[the study of a defect (r2SCAN, against HSE06's band edges)] AgCuCdGeSe₄ (I4̄, #82), Niᵢ: defect formation energy at mid-gap under the most favorable growth conditions = 1.53 eV, interstitial E_f at EF = Eg/2 (elemental chemical potential) = 1.00 eV
[the study of a defect (r2SCAN, against HSE06's band edges)] ordered Hg₀.₂₅Zn₀.₇₅S (Pmn2₁, #31), P_S: defect formation energy at mid-gap under the most favorable growth conditions = 1.35 eV
[the study of a defect (r2SCAN, against HSE06's band edges)] La₃ScO₆ (R3̄, #148), Cdᵢ: defect formation energy at mid-gap under the most favorable growth conditions = 2.40 eV, interstitial E_f at EF = Eg/2 (elemental chemical potential) = 2.40 eV
[the study of a defect (r2SCAN, against HSE06's band edges)] In₄GeS₄ (Pa3̄, #205), O_Ge: defect formation energy at mid-gap under the most favorable growth conditions = 2.65 eV
[the study of a defect (r2SCAN, against HSE06's band edges)] ordered Cd₀.₁₂₅Zn₀.₈₇₅O (Cm, #8), V_O: defect formation energy at mid-gap under the most favorable growth conditions = 0.52 eV
[the study of a defect (r2SCAN+rVV10, against HSE06's band edges)] cotunnite-type SnCl₂ (Pnma, #62), Hᵢ: defect formation energy at mid-gap under the most favorable growth conditions = 1.58 eV
[the study of a defect (r2SCAN, against HSE06's band edges)] perovskite YGaO₃ (Pnma, #62), Alᵢ: defect formation energy at mid-gap under the most favorable growth conditions = 3.38 eV, interstitial E_f at EF = Eg/2 (elemental chemical potential) = 0.28 eV
[the study of a defect (r2SCAN, against HSE06's band edges)] cubic SrTiO₃ (Pm3̄m, #221), Sb_Ti: defect formation energy at mid-gap under the most favorable growth conditions = -0.96 eV
[the study of a defect (r2SCAN, against HSE06's band edges)] Sc2Se3 (Fddd), interstitial Br: defect formation energy at mid-gap under the most favorable growth conditions = 2.57 eV, interstitial E_f at EF = Eg/2 (elemental chemical potential) = 1.49 eV
[the study of a defect (r2SCAN, against HSE06's band edges)] α-PbO2-type MgF₂, Beᵢ: defect formation energy at mid-gap under the most favorable growth conditions = -0.82 eV, interstitial E_f at EF = Eg/2 (elemental chemical potential) = -0.82 eV
[the study of a defect (r2SCAN+rVV10, against HSE06's band edges)] CdZnSn2Sb4 (I-4), interstitial Cl: defect formation energy at mid-gap under the most favorable growth conditions = 2.05 eV, interstitial E_f at EF = Eg/2 (elemental chemical potential) = 0.01 eV
[the study of a defect (r2SCAN, against HSE06's band edges)] triclinic CaSi₂O₅, Agᵢ: defect formation energy at mid-gap under the most favorable growth conditions = 5.10 eV, interstitial E_f at EF = Eg/2 (elemental chemical potential) = 5.10 eV
[the study of a defect (r2SCAN, against HSE06's band edges)] Ag3NSeO3 (R3c), Ti on Ag's site: defect formation energy at mid-gap under the most favorable growth conditions = 2.70 eV
[the study of a defect (r2SCAN+rVV10, against HSE06's band edges)] Ag₂SnTe₂S (Cmc2₁, #36), Zn_Ag: defect formation energy at mid-gap under the most favorable growth conditions = 0.71 eV
[the study of a defect (r2SCAN, against HSE06's band edges)] PKU-5 (Al4B6O15), interstitial H: defect formation energy at mid-gap under the most favorable growth conditions = 1.87 eV
[the study of a defect (r2SCAN+rVV10, against HSE06's band edges)] InAl₂As₃ (Cc, #9), Ni_In: defect formation energy at mid-gap under the most favorable growth conditions = 1.50 eV, E_form (lowest-energy defect site, midgap EF, growth conditions favouring the defect) = 1.50 eV